Calculated properties

crystal	case	method	remark	result
hydroxylated monoclinic HfO2(-111), with 2.3 terminal OH, 2.3 bridging OH and 2.3 H2O per nm²	O atom (in C5HF6O2; bonded to C, and to Hf of the surface) of reacted hexafluoroacetylacetone (enol) (split into C5HF6O2 (on Hf) and H (on O)), coverage 0.76 per nm²	r²SCAN+rVV10	other products may be lower	bonded O–C distance 1.26 Å; distance from adsorbate O to the bonded surface Hf atom 2.27 Å; vertical distance above the highest heavy atom of the adsorbate-free surface 0.4 Å
TiN(111), with a full layer of NH in the places of the next N	O atom (bonded to C and Hf; accepting an H bond from N; one of 4 alike) of intact adsorbed Hf(OMe)4, coverage 1.08 per nm²	r²SCAN+rVV10	an idealized termination	bonded O–C distance 1.40 Å; bonded O–Hf distance 2.07 Å; H···acceptor distance of the hydrogen bond accepted from N 1.75 Å; vertical distance above the highest heavy atom of the adsorbate-free surface 2.4 Å
bare anatase TiO2(101)	O atom (bonded to C, and to Ti of the surface) of intact adsorbed CF3COOH, coverage 0.86 per nm²	r²SCAN+rVV10	-	bonded O–C distance 1.23 Å; distance from adsorbate O to the bonded surface Ti atom 2.14 Å; vertical distance above the highest heavy atom of the adsorbate-free surface 1.2 Å
pristine surface of amorphous Al₂O₃	O atom (in C2H3O2; bonded to C; accepting an H bond from O) of reacted acetic acid (split into C2H3O2 (on Al) and H (on O)), adsorption density 0.90 nm⁻²	r²SCAN+rVV10	one small patch, and a learned potential made the glass; other products may be lower	bonded O–C distance 1.23 Å; H···acceptor distance of the hydrogen bond accepted from O 1.58 Å; vertical distance above the highest heavy atom of the adsorbate-free surface 2.5 Å
hydroxylated m-ZrO₂(-111) slab with 4.5 bridge-bonded OH per nm² of surface	O atom (bonded to C, and to Zr of the surface) of intact adsorbed W(CO)6, adsorption density 0.75 nm⁻²	r²SCAN+rVV10	-	bonded O–C distance 1.15 Å; distance from adsorbate O to the bonded surface Zr atom 2.61 Å; vertical distance above the highest heavy atom of the adsorbate-free surface 0.9 Å
bare θ-TaN(0001), ending in Ta	O atom (in CH3O; bonded to C, and to 3 Ta of the surface) of reacted MeOH (split into CH3O (on Ta) and H (on Ta)), adsorption density 1.12 nm⁻²	r²SCAN+rVV10	the surface is metastable, as it has a lower form; other products may be lower	bonded O–C distance 1.45 Å; distance from O to the nearest surface Ta atom 2.07 Å; longest adsorbate–surface O–Ta bond 2.26 Å; vertical distance above the highest heavy atom of the adsorbate-free surface 1.4 Å
bare (0001) β-Si₃N₄	O atom (bonded to C, and to Si of the surface; accepting an H bond from O) of intact adsorbed hexafluoroacetylacetone (enol), adsorption density 0.67 nm⁻²	r²SCAN+rVV10	the surface is metastable, as it has a lower form; at best metastable, as a reacted form is lower	bonded O–C distance 1.47 Å; distance from adsorbate O to the bonded surface Si atom 1.71 Å; H···acceptor distance of the hydrogen bond accepted from O 1.76 Å; vertical distance above the highest heavy atom of the adsorbate-free surface 1.1 Å
clean In₀.₅Ga₀.₅As(110)	O atom (bonded to C, and to Ga of the surface) of intact adsorbed acetic acid, adsorption density 0.69 nm⁻²	r²SCAN+rVV10	the alloy is an ordered stand-in	bonded O–C distance 1.24 Å; distance from adsorbate O to the bonded surface Ga atom 2.04 Å; vertical distance above the highest heavy atom of the adsorbate-free surface 0.9 Å
bare w-ZnO(10-10)	O atom (in C4H10AlO; bonded to C and Al, and to Zn of the surface) of the adsorbed product of the step AlMe2(OiPr) → AlMe(OiPr)* + Me*, adsorption density 0.75 nm⁻²	r²SCAN+rVV10	the product may have lower forms	bonded O–C distance 1.45 Å; bonded O–Al distance 1.81 Å; distance from adsorbate O to the bonded surface Zn atom 2.05 Å; vertical distance above the highest heavy atom of the adsorbate-free surface 1.5 Å
bare Ru(0001) slab	O atom (bonded to C and Ti, and to Ru of the surface; one of 3 alike) of intact adsorbed Ti(OiPr)4, adsorption density 0.63 nm⁻²	r²SCAN+rVV10	-	bonded O–C distance 1.43 Å; bonded O–Ti distance 1.88 Å; distance from adsorbate O to the bonded surface Ru atom 2.14 Å; vertical distance above the highest heavy atom of the adsorbate-free surface 2.2 Å
bare Cu(111) slab	O atom (bonded to C and Al, and to Cu of the surface; one of 2 alike) of intact adsorbed Al(OMe)3, adsorption density 1.14 nm⁻²	r²SCAN+rVV10	-	bonded O–C distance 1.42 Å; bonded O–Al distance 1.77 Å; distance from adsorbate O to the bonded surface Cu atom 2.10 Å; vertical distance above the highest heavy atom of the adsorbate-free surface 2.2 Å
Ir(111) with a quarter monolayer of O adsorbed at fcc hollows in a (2×2) pattern	O atom (bonded to C and Ti, and to Ir of the surface; one of 3 alike) of intact adsorbed Ti(OMe)4, adsorption density 0.98 nm⁻²	r²SCAN+rVV10	a bond of the surface opens	bonded O–C distance 1.42 Å; bonded O–Ti distance 2.05 Å; distance from adsorbate O to the bonded surface Ir atom 2.10 Å; vertical distance above the highest heavy atom of the adsorbate-free surface 0.9 Å